{"formula": "intermetallic LaAgIn₃", "sg": "#107", "xc": "DFT-PBEsol", "elastic constant C33 [GPa]": 108.5, "elastic constant C44 [GPa]": 33.86, "direction-averaged Drude plasma frequency [eV]": 3.492, "bare in-plane plasma frequency ω_p,ab [eV]": 4.054, "free-carrier plasma energy in the c direction [eV]": 1.927, "mean ρ_0 × λ over crystal directions [10⁻¹⁶ Ω m²]": 31.01}
{"formula": "ZrNbS₃Te", "sg": "#156", "xc": "rVV10", "elastic constant C33 [GPa]": 46.07, "elastic constant C44 [GPa]": 6.61, "Poisson's ratio (Voigt–Reuss–Hill average)": 0.300}
{"formula": "Ca₂AuO₂Br", "sg": "#166", "xc": "BEEF-vdW", "elastic constant C33 [GPa]": 102.7, "elastic constant C44 [GPa]": 15.74, "Poisson's ratio (Voigt–Reuss–Hill average)": 0.323, "polycrystalline longitudinal sound velocity [km s⁻¹]": 4.030, "aggregate shear-wave velocity V_S [km s⁻¹]": 2.061, "Debye temperature from elastic constants [K]": 249.8}
{"formula": "Au₃Ga₃S₃Te₂Se", "sg": "#157", "xc": "rVV10", "elastic constant C33 [GPa]": 38.64, "elastic constant C44 [GPa]": 9.59, "Poisson's ratio (Voigt–Reuss–Hill average)": 0.312}
{"formula": "intermetallic ZrTiLiIn", "sg": "#99", "xc": "DFT-PBEsol", "elastic constant C33 [GPa]": 114.1, "elastic constant C44 [GPa]": 61.98, "direction-averaged Drude plasma frequency [eV]": 2.019, "bare in-plane plasma frequency ω_p,ab [eV]": 2.017, "free-carrier plasma energy in the c direction [eV]": 2.021, "mean ρ_0 × λ over crystal directions [10⁻¹⁶ Ω m²]": 38.03}
{"formula": "RbClF", "sg": "I4/mmm", "xc": "DFT-PBEsol", "elastic constant C33 [GPa]": 60.59, "elastic constant C44 [GPa]": 4.56, "Poisson's ratio (Voigt–Reuss–Hill average)": 0.316, "polycrystalline longitudinal sound velocity [km s⁻¹]": 3.260, "aggregate shear-wave velocity V_S [km s⁻¹]": 1.691, "Debye temperature from elastic constants [K]": 194.6}
{"formula": "intermetallic LaIrGa₃", "sg": "#107", "xc": "hybrid DFT (HSE06)", "elastic constant C33 [GPa]": 148.8, "elastic constant C44 [GPa]": 33.56, "Poisson's ratio (Voigt–Reuss–Hill average)": 0.347, "polycrystalline longitudinal sound velocity [km s⁻¹]": 3.873, "aggregate shear-wave velocity V_S [km s⁻¹]": 1.873, "Debye temperature from elastic constants [K]": 230.8}
{"formula": "silver yttrium gallium selenide Ag₂YGaSe₄", "sg": "#82", "xc": "DFT-PBEsol", "elastic constant C33 [GPa]": 73.36, "elastic constant C44 [GPa]": 7.87, "Poisson's ratio (Voigt–Reuss–Hill average)": 0.430, "polycrystalline longitudinal sound velocity [km s⁻¹]": 3.499, "aggregate shear-wave velocity V_S [km s⁻¹]": 1.229, "Debye temperature from elastic constants [K]": 139.2}
{"formula": "intermetallic TaMo₇", "sg": "#123", "xc": "hybrid DFT (HSE06)", "elastic constant C33 [GPa]": 516.2, "elastic constant C44 [GPa]": 113.0, "Poisson's ratio (Voigt–Reuss–Hill average)": 0.293, "polycrystalline longitudinal sound velocity [km s⁻¹]": 6.370, "aggregate shear-wave velocity V_S [km s⁻¹]": 3.445, "Debye temperature from elastic constants [K]": 457.3}
{"formula": "PbGe7", "sg": "P-4m2", "xc": "DFT-PBEsol", "elastic constant C33 [GPa]": 90.69, "elastic constant C44 [GPa]": 40.79, "Poisson's ratio (Voigt–Reuss–Hill average)": 0.263, "polycrystalline longitudinal sound velocity [km s⁻¹]": 4.127, "aggregate shear-wave velocity V_S [km s⁻¹]": 2.341, "Debye temperature from elastic constants [K]": 265.4}
{"formula": "Lu3Zr2N4", "sg": "P-3m1", "xc": "DFT-PBEsol", "elastic constant C33 [GPa]": 293.9, "elastic constant C44 [GPa]": 20.95, "Poisson's ratio (Voigt–Reuss–Hill average)": 0.331}
{"formula": "SrRhSi", "sg": "P4/nmm", "xc": "DFT (r2SCAN)", "elastic constant C33 [GPa]": 31.34, "elastic constant C44 [GPa]": 21.09, "Poisson's ratio (Voigt–Reuss–Hill average)": 0.188, "polycrystalline longitudinal sound velocity [km s⁻¹]": 4.128, "aggregate shear-wave velocity V_S [km s⁻¹]": 2.558, "Debye temperature from elastic constants [K]": 288.3}
{"formula": "YGaO₂S", "sg": "#99", "xc": "hybrid DFT (HSE06)", "elastic constant C33 [GPa]": 188.6, "elastic constant C44 [GPa]": 43.14, "Poisson's ratio (Voigt–Reuss–Hill average)": 0.280, "polycrystalline longitudinal sound velocity [km s⁻¹]": 6.403, "aggregate shear-wave velocity V_S [km s⁻¹]": 3.538, "Debye temperature from elastic constants [K]": 471.9}
{"formula": "alpha-B", "case": "under 10 GPa pressure", "lab value": "B (phase not stated) at ambient pressure: Poisson's ratio = 0.2, longitudinal speed of sound = 14.2 km/s (ceramic, ultrasonic velocity), transverse speed of sound = 9 km/s, Debye temperature = 1250 K (mean value)", "xc": "DFT (r2SCAN)", "elastic constant C33 [GPa]": 691.2, "elastic constant C44 [GPa]": 229.5, "Poisson's ratio (Voigt–Reuss–Hill average)": 0.152, "polycrystalline longitudinal sound velocity [km s⁻¹]": 14.67, "aggregate shear-wave velocity V_S [km s⁻¹]": 9.397, "Debye temperature from elastic constants [K]": 1612}
{"formula": "sodium cadmium oxide Na₂CdO₂", "sg": "#139", "xc": "DFT-PBEsol", "elastic constant C33 [GPa]": 172.6, "elastic constant C44 [GPa]": 6.34, "Poisson's ratio (Voigt–Reuss–Hill average)": 0.328}
{"formula": "Y3Co2Ga", "sg": "P4/mmm", "xc": "DFT-PBEsol", "elastic constant C33 [GPa]": 108.2, "elastic constant C44 [GPa]": 38.82, "largest local magnetic moment (spin contribution) [μ_B]": 0.754, "Poisson's ratio (Voigt–Reuss–Hill average)": 0.305, "polycrystalline longitudinal sound velocity [km s⁻¹]": 4.527, "aggregate shear-wave velocity V_S [km s⁻¹]": 2.397}
{"formula": "Sr₂Cu₂SiGe", "sg": "#187", "xc": "hybrid DFT (HSE06)", "elastic constant C33 [GPa]": 95.57, "elastic constant C44 [GPa]": 31.42, "Poisson's ratio (Voigt–Reuss–Hill average)": 0.382, "polycrystalline longitudinal sound velocity [km s⁻¹]": 3.957, "aggregate shear-wave velocity V_S [km s⁻¹]": 1.730, "Debye temperature from elastic constants [K]": 203.3}
{"formula": "intermetallic NaGaSn", "sg": "#194", "xc": "DFT-PBEsol", "elastic constant C33 [GPa]": 19.86, "elastic constant C44 [GPa]": 8.27, "Poisson's ratio (Voigt–Reuss–Hill average)": 0.223, "polycrystalline longitudinal sound velocity [km s⁻¹]": 3.393, "aggregate shear-wave velocity V_S [km s⁻¹]": 2.026, "Debye temperature from elastic constants [K]": 222.3}
{"formula": "rubidium strontium magnesium antimonide Rb₂SrMgSb₂", "sg": "#115", "xc": "DFT-PBEsol", "elastic constant C33 [GPa]": 31.38, "elastic constant C44 [GPa]": 7.35, "Poisson's ratio (Voigt–Reuss–Hill average)": 0.276, "polycrystalline longitudinal sound velocity [km s⁻¹]": 2.977, "aggregate shear-wave velocity V_S [km s⁻¹]": 1.656, "Debye temperature from elastic constants [K]": 162.6}
{"formula": "Mo2VC2", "sg": "R-3m", "xc": "DFT-PBEsol", "elastic constant C33 [GPa]": 477.7, "elastic constant C44 [GPa]": 107.6, "direction-averaged Drude plasma frequency [eV]": 5.101, "bare in-plane plasma frequency ω_p,ab [eV]": 5.583, "free-carrier plasma energy in the c direction [eV]": 3.964, "mean ρ_0 × λ over crystal directions [10⁻¹⁶ Ω m²]": 9.198}
{"formula": "SrRh₂B₂N", "sg": "#139", "xc": "hybrid DFT (HSE06)", "elastic constant C33 [GPa]": 356.4, "elastic constant C44 [GPa]": 77.40, "Poisson's ratio (Voigt–Reuss–Hill average)": 0.331, "polycrystalline longitudinal sound velocity [km s⁻¹]": 6.229, "aggregate shear-wave velocity V_S [km s⁻¹]": 3.129, "Debye temperature from elastic constants [K]": 451.3}
{"formula": "intermetallic NbW₅Mo₂", "sg": "#139", "xc": "hybrid DFT (HSE06)", "elastic constant C33 [GPa]": 552.2, "elastic constant C44 [GPa]": 120.4, "Poisson's ratio (Voigt–Reuss–Hill average)": 0.297, "polycrystalline longitudinal sound velocity [km s⁻¹]": 5.613, "aggregate shear-wave velocity V_S [km s⁻¹]": 3.014, "Debye temperature from elastic constants [K]": 398.5}
{"formula": "TaV2C2", "sg": "R-3m", "xc": "DFT-PBEsol", "elastic constant C33 [GPa]": 445.2, "elastic constant C44 [GPa]": 103.9, "Poisson's ratio (Voigt–Reuss–Hill average)": 0.267, "polycrystalline longitudinal sound velocity [km s⁻¹]": 6.871, "aggregate shear-wave velocity V_S [km s⁻¹]": 3.876, "Debye temperature from elastic constants [K]": 579.3}
{"formula": "intermetallic ZrTiFe₂", "sg": "#123", "xc": "DFT-PBEsol", "elastic constant C33 [GPa]": 345.8, "elastic constant C44 [GPa]": 55.50, "Poisson's ratio (Voigt–Reuss–Hill average)": 0.325, "polycrystalline longitudinal sound velocity [km s⁻¹]": 6.185, "aggregate shear-wave velocity V_S [km s⁻¹]": 3.152, "Debye temperature from elastic constants [K]": 438.1}
{"formula": "intermetallic Sc₃Ni₂Ga", "sg": "#123", "xc": "DFT-PBEsol", "elastic constant C33 [GPa]": 148.6, "elastic constant C44 [GPa]": 60.01, "direction-averaged Drude plasma frequency [eV]": 4.816, "bare in-plane plasma frequency ω_p,ab [eV]": 5.136, "free-carrier plasma energy in the c direction [eV]": 4.104, "mean ρ_0 × λ over crystal directions [10⁻¹⁶ Ω m²]": 10.23}
{"formula": "vanadium tin selenide VSn₂Se₆", "sg": "#148", "xc": "r2SCAN+D3(BJ)", "remark": "not the ground state; doubtful", "elastic constant C33 [GPa]": 28.90, "elastic constant C44 [GPa]": 10.38, "Poisson's ratio (Voigt–Reuss–Hill average)": 0.280}
{"formula": "BaInP", "sg": "P3m1", "xc": "DFT-PBEsol", "elastic constant C33 [GPa]": 49.88, "elastic constant C44 [GPa]": 29.69, "Poisson's ratio (Voigt–Reuss–Hill average)": 0.257, "polycrystalline longitudinal sound velocity [km s⁻¹]": 3.590, "aggregate shear-wave velocity V_S [km s⁻¹]": 2.054, "Debye temperature from elastic constants [K]": 218.4}
{"formula": "rhodium platinum nickel germanide RhPtNi₂Ge₂", "sg": "#99", "xc": "DFT-PBEsol", "elastic constant C33 [GPa]": 347.3, "elastic constant C44 [GPa]": 54.68, "direction-averaged Drude plasma frequency [eV]": 3.618, "bare in-plane plasma frequency ω_p,ab [eV]": 3.664, "free-carrier plasma energy in the c direction [eV]": 3.525, "mean ρ_0 × λ over crystal directions [10⁻¹⁶ Ω m²]": 16.17}
{"formula": "Ti₄ZnC₂P", "sg": "#187", "xc": "DFT-PBEsol", "elastic constant C33 [GPa]": 260.4, "elastic constant C44 [GPa]": 68.48, "Poisson's ratio (Voigt–Reuss–Hill average)": 0.283, "polycrystalline longitudinal sound velocity [km s⁻¹]": 7.099, "aggregate shear-wave velocity V_S [km s⁻¹]": 3.904, "Debye temperature from elastic constants [K]": 553.2}
{"formula": "intermetallic Ti₄FeNi", "sg": "#123", "xc": "DFT-PBEsol", "elastic constant C33 [GPa]": 219.5, "elastic constant C44 [GPa]": 72.11, "Poisson's ratio (Voigt–Reuss–Hill average)": 0.308, "polycrystalline longitudinal sound velocity [km s⁻¹]": 6.445, "aggregate shear-wave velocity V_S [km s⁻¹]": 3.392, "Debye temperature from elastic constants [K]": 470.1}
{"formula": "magnesium bismuth oxide MgBi₂O₆", "sg": "#162", "xc": "DFT-PBEsol", "elastic constant C33 [GPa]": 110.8, "elastic constant C44 [GPa]": 46.96, "Poisson's ratio (Voigt–Reuss–Hill average)": 0.303, "polycrystalline longitudinal sound velocity [km s⁻¹]": 4.657, "aggregate shear-wave velocity V_S [km s⁻¹]": 2.475, "Debye temperature from elastic constants [K]": 351.0}
{"formula": "Ga₂SeTe₂", "sg": "#166", "xc": "rVV10", "elastic constant C33 [GPa]": 50.60, "elastic constant C44 [GPa]": 5.58, "Poisson's ratio (Voigt–Reuss–Hill average)": 0.390}